First-principles data

formula & space group & method & remark & result \\
\hline
N2 O3 Ti3 & Cm, No. 8 & r²SCAN & - & energy of formation -2.58 eV per atom \\
Ga1 Mn2 W1 & Fm-3m, No. 225 & r²SCAN & metallic, and in good metals electrons carry most of the heat & bulk over shear modulus 2.42; longitudinal sound speed 4.68 km/s; transverse sound speed 2.42 km/s; mean sound speed 2.71 km/s; Debye temperature 333 K; minimum lattice thermal conductivity 0.90 W/(m K) \\
Al5 Au1 Ti6 & P2/m, No. 10 & r²SCAN & - & energy of formation -0.48 eV per atom \\
Ca1 Ge1 S2 & P2_1/m, No. 11 & r2SCAN+rVV10 & - & mean Bader basin volume (Ca) 13.1 Å³; mean Bader basin volume (Ge) 18.2 Å³; mean Bader basin volume (S) 28.2 Å³ \\
As2 Ba3 & P-3m1, No. 164 & r2SCAN+rVV10 & - & distance to the next valence band 0.84 eV \\
Ga1 Ti2 V1 & Ama2, No. 40 & r²SCAN & - & energy of formation -0.30 eV per atom \\
K1 Pa1 S4 Tl2 & P2/m, No. 10 & r2SCAN+rVV10 & - & electron density of states mass 5.0 m_e; effective density of conduction states at 300 K 2.8e+20 per cm³; distance to the next conduction band 0.10 eV; hole mass 0.77 m_e; hole density of states mass 0.99 m_e; effective density of valence states at 300 K 2.5e+19 per cm³ \\
Ru1 Sn1 & Pm-3m, No. 221 & r²SCAN & - & shear modulus 69.6 GPa; Young's modulus 186 GPa; Poisson ratio 0.34; density 11.1 g/cm³; hydrostatic bulk modulus 192 GPa; universal anisotropy index 0.69 \\
Cu1 In2 Ni1 Rh4 & P4/mmm, No. 123 & r²SCAN & - & interband ε2 (3 eV) 11; interband ε2 (5 eV) 5.9 \\
Cr1 Mn2 S6 Tl3 & C2/m, No. 12 & r²SCAN & - & field gradient Vzz (Mn) 0.82 ×10²¹ V/m²; field gradient's asymmetry (Mn) 0.18; quadrupole coupling size (Mn) 6.52 MHz; highest NQR line (Mn) 1.94 MHz; field gradient Vzz (Cr) 0.60 ×10²¹ V/m²; field gradient's asymmetry (Cr) 0.02 \\
Br8 Mn3 V1 & R-3m, No. 166 & r2SCAN+U+rVV10 & - & hole mass (in the ab plane) 5.8 m_e \\
C10H20N2O8 & Pc, No. 7 & r2SCAN+rVV10 & - & nearest neighbours (H–O) 0.97 Å; nearest neighbours (H–N) 1.04 Å; nearest neighbours (C–H) 1.09 Å; nearest neighbours (C–O) 1.22 Å \\
Ag1 Ca1 Pt1 Sr1 & Amm2, No. 38 & r²SCAN & - & field gradient Vzz (Sr) -1.93 ×10²¹ V/m²; field gradient's asymmetry (Sr) 0.97; quadrupole coupling size (Sr) 14.3 MHz; highest NQR line (Sr) 2.18 MHz; field gradient Vzz (Ca) 1.42 ×10²¹ V/m²; field gradient's asymmetry (Ca) 0.49 \\
argyrodite Li6O(PO4)Br & - & r²SCAN & - & r2SCAN gap without the coupling 6.16 eV \\
N2 Sr1 Ti1 & P4/nmm, No. 129 & r²SCAN & - & mean electron mass 0.34 electron masses \\
ThRhBi & F-43m & r2SCAN+rVV10 shifted to the HSE06 gap & - & direct absorption at 589 nm 75 per μm; efficiency of an ideal solar cell 0.5 μm thick by direct absorption 27.9 % \\